Computed values

| Compound | Case | Method | Remark | Anion switching displacement relative to the cations (mean) [Å] | Average effective charge carried by an anion during switching [e] |
|---|---|---|---|---|---|
| Pca2_1 HfO2:Sn with 3.12% Sn on the cation sublattice and 3.12% uncompensated O vacancies on the O sublattice | stress-free, one Hf31SnO62 SQS, homogeneous ferroelectric reversal along the tetragonal-mediated path | r2SCAN+rVV10 | - | 0.510 | -2.10 |
| cation–anion codoped Pca2₁ Hf0.5Zr0.5O2 (Nb on 12.5% of cation sites, N on 6.25% of anion sites) | stress-free, one Hf14Zr14Nb4O60N4 SQS, homogeneous ferroelectric reversal along the tetragonal-mediated path | r2SCAN+rVV10 | the tetragonal structure is distorted | 0.574 | -1.97 |
| polar orthorhombic Hf0.5Zr0.5O2 (space group 29) with cation-site Mn at 6.25% and compensating O vacancies on 3.12% of the O sublattice | stress-free, one Hf15Zr15Mn2O62 SQS, homogeneous ferroelectric reversal along the tetragonal-mediated path | r2SCAN+rVV10 | - | 0.507 | -1.96 |
| polar orthorhombic ZrO2 (space group 29) with cation-site Co at 6.25% and compensating O vacancies on 3.12% of the O sublattice | at zero stress, one Zr30Co2O62 SQS realization, spatially uniform switching, roles of polar and spacer layers exchanged | r2SCAN+rVV10 | - | 0.502 | -1.98 |
| polar orthorhombic Pca21 phase of HfO2 in which aluminum replaces 12.5% of the cations, filling consecutive cation planes normal to c one at a time, and 3.12% of the oxygen atoms are removed for charge balance | Hf28Al4O62 simulation cell under stress-free conditions, homogeneous 180° switching through the Pbcm structure with oxygen crossing the metal-atom planes | r2SCAN+rVV10 | - | 0.793 | -1.98 |
| polar orthorhombic ZrO2 (space group 29) with cation-site Mg at 3.12% and compensating O vacancies on 1.56% of the O sublattice | (001) film, -2% biaxial strain, Zr31MgO63 SQS cell, homogeneous polarization switching with polar and spacer layers interchanged | r2SCAN+rVV10 | - | 0.573 | -2.05 |
| polar orthorhombic Hf0.5Zr0.5O2 (space group 29) with cation-site Ca at 3.12% and compensating O vacancies on 1.56% of the O sublattice | (111) film, +1% biaxial strain, Zr16Hf15CaO63 SQS cell, homogeneous polarization switching with polar and spacer layers interchanged | r2SCAN+rVV10 | - | 0.525 | -1.96 |
| polar orthorhombic HfO2 (space group 29) with cation-site Al at 6.25% and compensating O vacancies on 1.56% of the O sublattice | uniform cation-plane-crossing switching path through Pbcm (oxygen crosses), (001) film, ε_biax = -3%, one quasirandom Hf30Al2O63 cell | r2SCAN+rVV10 | - | 0.680 | -1.96 |
| zinc- and hafnium-codoped wurtzite GaN, with 4.17% and 4.17% of cation sites occupied, respectively | cell relaxed to zero stress, single Ga44Zn2Hf2N48 SQS, all units switched together via the layered hexagonal phase | r2SCAN+rVV10 | - | 1.270 | -2.97 |
| polar orthorhombic ZrO2 with Ge substituting for 6.25% of the cations | uniform cation-plane-crossing switching path through Pbcm (oxygen crosses), (001) film, ε_biax = +1%, one quasirandom Zr30Ge2O64 cell | r2SCAN+rVV10 | - | 0.824 | -2.05 |
| Hf0.5Zr0.5O2:(In,Ta) in the polar Pca2₁ phase, on 12.5% and 12.5% of cation sites respectively | stress-free, one Hf12Zr12In4Ta4O64 SQS, homogeneous ferroelectric reversal along the tetragonal-mediated path | r2SCAN+rVV10 | - | 0.564 | -1.96 |
| polar orthorhombic HfO2 with Ce substituting for 3.12% of the cations | at zero stress, one Hf31CeO64 SQS realization, spatially uniform switching, roles of polar and spacer layers exchanged | r2SCAN+rVV10 | - | 0.567 | -1.94 |
| wurtzite GaN with In on 33.3% of the cation sites | stress-free, one quasi-random Ga32In16N48 cell, uniform polarization reversal through the layered hexagonal structure | r2SCAN+rVV10 | - | 1.310 | -2.97 |
| polar o-phase of ZrO2 (space group Pca2_1) doped with V at 12.5% of cation sites and charge-balanced by vacancies on 3.12% of cation sites | zero stress, single Zr27V4O64 SQS, homogeneous polarization switching via Pbcm, O ions crossing the cation planes | r2SCAN+rVV10 | - | 0.832 | -2.03 |
| zinc- and titanium-codoped wurtzite Al0.67Sc0.33N, with 4.17% and 4.17% of cation sites occupied, respectively | cell relaxed to zero stress, single Al28Sc16Ti2Zn2N48 SQS, all units switched together via the layered hexagonal phase | r2SCAN+rVV10 | - | 1.032 | -3.04 |
| polar orthorhombic (Pca21) HfO2 with Sr on 3.12% of the cation sites and compensating vacancies on 1.56% of the O sites | (111) film at -2% biaxial strain, one quasi-random Hf31SrO63 cell, uniform polarization reversal with the polar and spacer layers swapping roles | r2SCAN+rVV10 | - | 0.558 | -1.95 |